Simulation summary

1. zinc blende gallium phosphide (F-43m), nickel atom occupying a gallium lattice site (Ni_Ga), ground-state configuration in each charge state: DD-r2SCAN (remark: the spin is unsure; not checked against measurements) acceptor ionization energy (0/−1) 0.51 eV, linear pressure coefficient of ε(0/-1) − E_VBM 9 meV/GPa, pressure coefficient of the depth of the (0/-1) charge transition level below the conduction band edge -27 meV/GPa [measured: GaP (F-43m): defect level above the valence band = 500 meV (for Ni, acceptor, Ni3+ (d7))]